According to r2SCAN ΔSCF on r2SCAN+rVV10 geometries, a Cl atom (in Cl3Si; bonded to Si, and to Zn of the surface) of the adsorbed product of the step SiCl3* → SiCl2* + Cl* (earlier: Si2Cl6 dissociates at its bond to SiCl3; SiCl3 = trichlorosilyl) on bare (101̄0) facet of hexagonal wurtzite ZnO (surface concentration Γ = 0.75 nm⁻²) (remark: not checked against measurements; the product may have lower forms) has a core-level Cl 2p3/2 binding-energy shift (relative to Cl bonded to Si in gaseous Si2Cl6) of -1.82 eV, an initial-state part of the Cl 2p3/2 shift (relative to Cl bonded to Si in gaseous Si2Cl6) of -0.36 eV and a final-state (screening) part of the Cl 2p3/2 shift (relative to Cl bonded to Si in gaseous Si2Cl6) of -1.46 eV. At the r2SCAN level, Be impurity in vanadium mononitride (P6̄m2) (rich limits from the elemental reference phases or the onset of spontaneous vacancy formation, neglecting secondary compound phases) (remark: this method missed its lab check; a structure wasn't relaxed in its final electronic state; this route is in doubt) shows an equilibrium activation energy of diffusion by V vacancies, from its most stable site (V-rich) of 7.70 eV, an equilibrium activation energy of diffusion by N vacancies, from its most stable site (V-rich) of 5.36 eV, an equilibrium activation energy of diffusion by V vacancies, from its most stable site (N-rich) of 3.39 eV and an equilibrium activation energy of diffusion by N vacancies, from its most stable site (N-rich) of 11.88 eV. At the ωB97M-V/SMD//B3LYP-D4 level, H₃PO₄-mediated Si–N bond breaking with H₃O⁺ participation in the Si(NH₂)F₂-N(SiH₃)₂ cluster model of SiN_x in aqueous media (3 more waters included explicitly, 1 mol dm⁻³ etchant with its components already associated, proceeds associatively) (remark: this method missed its lab check; probably overstates the barrier, as another protonated group would leave first; ωB97M-V's Si-N barriers are far below those from measured etch rates) shows a gas-phase electronic part of the Gibbs energy barrier at 25 °C of 41.3 kJ/mol, a continuum solvation part of the Gibbs energy barrier at 25 °C of -4.7 kJ/mol, a zero-point part of the Gibbs energy barrier at 25 °C of -2.1 kJ/mol, a thermal enthalpy part of the Gibbs energy barrier at 25 °C of -0.1 kJ/mol and an entropic (-TΔS) part of the Gibbs energy barrier at 25 °C of -2.0 kJ/mol. According to r2SCAN+rVV10, a slab model of the orthorhombic Pca21 HfO₂ (001) surface (free-standing, 3 cation layers) (polar c axis, bare surfaces) (remark: not checked against measurements; includes the effect of the field from its faces' net charge; it may have no barrier to the lower form; only metastable) has an energy above the lowest structure found for this film of 459 meV per cation. According to DD-PBE0 on HSE06 geometries, Tc_{Ti} in rutile titania (P4₂/mnm) (charge 0, spin 3/2, about D2h symmetry, nucleus: Ti with 6 O at 1.93 to 2.00 Å, 3.57 Å from the atom with the most spin, mean of 4 alike) (remark: hardly checked against measurements for such a metal) has an isotropic ⁴⁷Ti hyperfine coupling a of -0.23 MHz and an axial ⁴⁷Ti hyperfine coupling b (A∥ = a + 2b) of -0.18 MHz. According to rev-vdW-DF2, the reaction MoHCp(CO)3* → MoH(cyclo[CCHCHCHCH])(CO)3* + H* on Mo(110) precovered with 1.7 (Cp) per nm² (simulation cell of 1.75 nm² in the surface plane) (remark: this method missed its lab check on clean surfaces' barriers; the barrier may be too high, as the path starts above the reactants' lowest state; the clean surface's value is doubtful; it binds differently on the clean surface) has an energy of the transition state less that on the clean surface, both relative to the gas of -0.05 eV. At the PBEsol on HSE06 geometries level, Zr_{In}–Fᵢ in bixbyite indium sesquioxide (Ia3̄) (charge +1, spin 1/2, on the In site with 6 O at a mean 2.19 Å, about C1 symmetry, nucleus: F with 1 Zr at 2.09 Å, 1 In at 2.17 Å and 1 O at 2.23 Å, part of the defect, 2.23 Å from the atom with the most spin) (remark: a lower, rearranged state exists; in a test radical the isotropic part was over 25% off the all-electron value) shows an isotropic ¹⁹F hyperfine coupling a of 68.4 MHz and an axial ¹⁹F hyperfine coupling b (A∥ = a + 2b) of 168 MHz. At the ωB97M-V/C-PCM//B3LYP-D4 level, the aqueous reaction H2O2 + Si(OH)3(Si(GeH3)2(SiH3)) → H2O + Si(OH)3(OSi(GeH3)2(SiH3)) (undissociated molecules at 1 mol/L in pure water, no explicit solvent) (remark: checked against only a few measurements) shows a Gibbs energy of reaction at 25 °C of -510.7 kJ/mol.